First-principles data

compound; case; theory; remark; result
OH-terminated amorphous HfO2 (6.7 OH nm⁻²); "(cyclopentadienyl)tris(dimethylamido)hafnium adsorbed on a full inhibitor layer of pyrrole (bound by pyrrole + OH* → C4H4N* + H2O; 3.3 per nm²), 1.19 nm² supercell"; transition-state theory on r²SCAN+rVV10; "not checked against measurements; one patch of a glass that a learned potential made; with estimated vibrations"; "Arrhenius activation energy for molecular desorption (250 °C) 0.90 eV; log10 of the pre-exponential for desorption of the adsorbed molecule without reaction, in s⁻¹, at 250 °C 19.1; log10[k_des,mol (s⁻¹)] at 150 °C 8.4; log10[k_des,mol (s⁻¹)] at 250 °C 10.5; log10[k_des,mol (s⁻¹)] at 350 °C 11.8"
bare Cu(111); "bis(cyclopentadienyl)cobalt adsorbed on a full inhibitor layer of acetic acid (bound by AcOH → C2H3O2* + ½ H2; 6.7 per nm²), less one molecule per cell,, 1.48 nm² cell"; transition-state theory on optB88-vdW//r²SCAN+rVV10; "not checked against measurements; with estimated vibrations"; "Arrhenius activation energy for molecular desorption (250 °C) 0.85 eV; log10[k_des,mol (s⁻¹)] at 150 °C 6.3; log10[k_des,mol (s⁻¹)] at 250 °C 8.3; log10[k_des,mol (s⁻¹)] at 350 °C 9.6"
clean TiN(100) surface; "MoO2Cl2 adsorbed on a full inhibitor layer of pivalic acid (bound by tBuCOOH → C5H9O2* + ½ H2; 3.9 per nm²), less one molecule per cell,, 1.78 nm² supercell"; transition-state theory on r²SCAN+rVV10; "not checked against measurements; it binds more strongly between the inhibitors; the adsorbed precursor is ionized, so this holds only at about one per cell; with estimated vibrations"; "Arrhenius activation energy for molecular desorption (400 °C) 0.66 eV; log10 of the pre-exponential for desorption of the adsorbed molecule without reaction, in s⁻¹, at 400 °C 16.4; log10[k_des,mol (s⁻¹)] at 250 °C 10.0; log10[k_des,mol (s⁻¹)] at 400 °C 11.5; log10[k_des,mol (s⁻¹)] at 550 °C 12.4"
OH-terminated amorphous Al2O3 (7.2 OH nm⁻²); butyltrihydroxysilane adsorbed, 1.11 nm² supercell; transition-state theory on r²SCAN+rVV10; "not checked against measurements; one patch of a glass that a learned potential made; the slab has a lower form"; "Arrhenius activation energy for molecular desorption (250 °C) 1.95 eV; log10 of the pre-exponential for desorption of the adsorbed molecule without reaction, in s⁻¹, at 250 °C 21.2; log10[k_des,mol (s⁻¹)] at 150 °C -2.1; log10[k_des,mol (s⁻¹)] at 250 °C 2.3; log10[k_des,mol (s⁻¹)] at 350 °C 5.3; log10[k_des,mol (s⁻¹)] at 450 °C 7.5"
bare Mo(110); MoO2Br2 adsorbed, 1.12 nm² cell; transition-state theory on optB88-vdW//r²SCAN+rVV10; "not checked against measurements; the adsorbed molecule has a nearly broken bond"; "Arrhenius activation energy for molecular desorption (250 °C) 4.96 eV; log10[k_des,mol (s⁻¹)] at 150 °C -40.8; log10[k_des,mol (s⁻¹)] at 250 °C -29.5; log10[k_des,mol (s⁻¹)] at 350 °C -21.8; log10[k_des,mol (s⁻¹)] at 450 °C -16.3"
(0001) surface of β-Si3N4 with 6.0 OH and 6.0 NH groups per square nanometre; MoF6 adsorbed, 1.50 nm² supercell; transition-state theory on r²SCAN+rVV10; "not checked against measurements; includes a surface proton's move; the slab has a lower form"; "Arrhenius activation energy for molecular desorption (250 °C) 0.65 eV; log10 of the pre-exponential for desorption of the adsorbed molecule without reaction, in s⁻¹, at 250 °C 17.0; log10[k_des,mol (s⁻¹)] at 150 °C 9.2; log10[k_des,mol (s⁻¹)] at 250 °C 10.7; log10[k_des,mol (s⁻¹)] at 350 °C 11.7; log10[k_des,mol (s⁻¹)] at 450 °C 12.4"
clean C54-TiSi2(001) surface; tricarbonyl(1,3-cyclohexadiene)ruthenium adsorbed, 1.57 nm² supercell; transition-state theory on r²SCAN+rVV10; "not checked against measurements; includes a rearrangement of the surface; the adsorbed molecule has a nearly broken bond; the slab has a lower form"; "Arrhenius activation energy for molecular desorption (250 °C) 3.21 eV; log10 of the pre-exponential for desorption of the adsorbed molecule without reaction, in s⁻¹, at 250 °C 21.6; log10[k_des,mol (s⁻¹)] at 150 °C -16.6; log10[k_des,mol (s⁻¹)] at 250 °C -9.3; log10[k_des,mol (s⁻¹)] at 350 °C -4.4; log10[k_des,mol (s⁻¹)] at 450 °C -0.8"
bare W(110); HfCl4 adsorbed, 1.13 nm² cell; transition-state theory on r²SCAN+rVV10; -; "Arrhenius activation energy for molecular desorption (250 °C) 2.98 eV; log10 of the pre-exponential for desorption of the adsorbed molecule without reaction, in s⁻¹, at 250 °C 17.4; log10[k_des,mol (s⁻¹)] at 150 °C -18.1; log10[k_des,mol (s⁻¹)] at 250 °C -11.3; log10[k_des,mol (s⁻¹)] at 350 °C -6.7; log10[k_des,mol (s⁻¹)] at 450 °C -3.4"
hydroxylated hexagonal La2O3(0001) slab with a surface OH concentration of 10.0 nm⁻²; aniline adsorbed, 1.20 nm² supercell; transition-state theory on optB88-vdW//r²SCAN+rVV10; "not checked against measurements; includes a rearrangement of the surface; the slab has a lower form; the surface has many forms, and lower ones may exist"; "Arrhenius activation energy for molecular desorption (250 °C) 1.01 eV; log10[k_des,mol (s⁻¹)] at 150 °C 5.7; log10[k_des,mol (s⁻¹)] at 250 °C 8.0; log10[k_des,mol (s⁻¹)] at 350 °C 9.6; log10[k_des,mol (s⁻¹)] at 450 °C 10.7"
methylated amorphous SiO2 as a model for SiOCH, with 2.8 Si–CH3 nm⁻² and 1.4 OH nm⁻²; WF6 adsorbed, 1.45 nm² supercell; transition-state theory on r²SCAN+rVV10; "not checked against measurements; one patch of a glass that a learned potential made; the slab may have a lower form"; "Arrhenius activation energy for molecular desorption (250 °C) 0.41 eV; log10 of the pre-exponential for desorption of the adsorbed molecule without reaction, in s⁻¹, at 250 °C 15.6; log10[k_des,mol (s⁻¹)] at 150 °C 10.7; log10[k_des,mol (s⁻¹)] at 250 °C 11.7; log10[k_des,mol (s⁻¹)] at 350 °C 12.3; log10[k_des,mol (s⁻¹)] at 450 °C 12.7"
OH-terminated amorphous TiO2 (4.1 OH nm⁻²); "tetrakis(dimethylamido)titanium adsorbed on a full inhibitor layer of bis(dimethylamino)dimethylsilane (bound by SiMe2(NMe2)2 + H* → SiC4H12N* + C2H7N; 2.0 per nm²), less one molecule per cell,, 1.46 nm² supercell"; transition-state theory on optB88-vdW//r²SCAN+rVV10; "not checked against measurements; one patch of a glass that a learned potential made; with estimated vibrations"; "Arrhenius activation energy for molecular desorption (250 °C) 1.52 eV; log10[k_des,mol (s⁻¹)] at 150 °C 6.2; log10[k_des,mol (s⁻¹)] at 250 °C 9.6; log10[k_des,mol (s⁻¹)] at 350 °C 12.0"
amorphous MoO3, OH coverage 4.1 nm⁻² (native MoOx model); tricarbonyl(2,3-dimethylbutadiene)ruthenium adsorbed, 1.46 nm² supercell; transition-state theory on rev-vdW-DF2//r²SCAN+rVV10; "not checked against measurements; an electron probably moves on adsorption; one patch of a glass that a learned potential made"; "Arrhenius activation energy for molecular desorption (250 °C) 0.68 eV; log10[k_des,mol (s⁻¹)] at 150 °C 10.5; log10[k_des,mol (s⁻¹)] at 250 °C 12.1; log10[k_des,mol (s⁻¹)] at 350 °C 13.1"
model of the native oxide film on cobalt, wurtzite CoO(0001) with bridging OH at a surface density of 5.7 nm⁻²; acetic acid adsorbed, 1.40 nm² supercell; transition-state theory on optB88-vdW//r²SCAN+rVV10; "not checked against measurements; this method nearly closes the oxide's gap"; "Arrhenius activation energy for molecular desorption (250 °C) 0.71 eV; log10[k_des,mol (s⁻¹)] at 150 °C 8.9; log10[k_des,mol (s⁻¹)] at 250 °C 10.5; log10[k_des,mol (s⁻¹)] at 350 °C 11.6; log10[k_des,mol (s⁻¹)] at 450 °C 12.3"
OH-terminated amorphous Ta2O5 (4.7 OH nm⁻²); "H2 adsorbed on a full inhibitor layer of acetylacetone (enol) (bound by Hacac + OH* → C5H7O2* + H2O; 3.1 per nm²), 1.27 nm² supercell"; transition-state theory on optB88-vdW//r²SCAN+rVV10; "r2SCAN+rVV10 missed its lab check on layers' densities and losses; one patch of a glass that a learned potential made; the slab has a lower form"; "Arrhenius activation energy for molecular desorption (250 °C) 0.04 eV; log10[k_des,mol (s⁻¹)] at 150 °C 12.0; log10[k_des,mol (s⁻¹)] at 250 °C 12.1; log10[k_des,mol (s⁻¹)] at 350 °C 12.2; log10[k_des,mol (s⁻¹)] at 450 °C 12.2"
Cu2O(100) with 5.6×10¹⁴ cm⁻² bridging OH (copper native oxide model); "MoCl5 adsorbed on a full inhibitor layer of butanethiol (bound by BuSH + OH* → C4H9S* + H2O; 5.6 per nm²), less one molecule per cell,, 1.43 nm² supercell"; transition-state theory on r²SCAN+rVV10; "not checked against measurements; with estimated vibrations"; "Arrhenius activation energy for molecular desorption (400 °C) 1.68 eV; log10 of the pre-exponential for desorption of the adsorbed molecule without reaction, in s⁻¹, at 400 °C 18.1; log10[k_des,mol (s⁻¹)] at 250 °C 1.9; log10[k_des,mol (s⁻¹)] at 400 °C 5.6; log10[k_des,mol (s⁻¹)] at 550 °C 7.8"
clean Ru(0001); "bis(ethylcyclopentadienyl)ruthenium adsorbed on a full inhibitor layer of methoxytrimethylsilane (bound by SiMe3(OMe) → SiC4H11O* + ½ H2; 2.5 per nm²), 1.57 nm² supercell"; transition-state theory on optB88-vdW//r²SCAN+rVV10; "not checked against measurements; with estimated vibrations"; "Arrhenius activation energy for molecular desorption (250 °C) 0.74 eV; log10[k_des,mol (s⁻¹)] at 150 °C 9.4; log10[k_des,mol (s⁻¹)] at 250 °C 11.1; log10[k_des,mol (s⁻¹)] at 350 °C 12.2"